Q: What does HSE06 on r2SCAN geometries give for an O atom (bonded to 1 In, 1 Ga and 1 Zn; 2.66 Å from the defect) at interstitial H (charge +1; as a hydroxyl; nearest metals Zn at 2.3 Å, In at 2.5 Å, Zn at 2.8 Å, In at 2.9 Å and Zn at 3.1 Å) in amorphous InGaZnO4 (cooled at 270 K/ps) (remark: such values missed their lab check; a learned potential made the glass)?
A: The ¹⁷O quadrupolar coupling constant C_Q is 5.64 MHz.